{"compound": "trigonal ZrNbCN", "space_group": "P3m1", "system": "Pb_{Zr} (site 3 of 3), site fraction 1/12", "method": "r2SCAN meta-GGA", "energy of substitution [eV]": 6.79}
{"compound": "monoclinic Sn3PtS7Se", "space_group": "Cm", "system": "N_{S} (site 4 of 5), site fraction 1/14", "method": "DFT-LDA", "remark": "doubtful: it includes the strain energy of another functional's geometry", "energy of substitution [eV]": 2.63}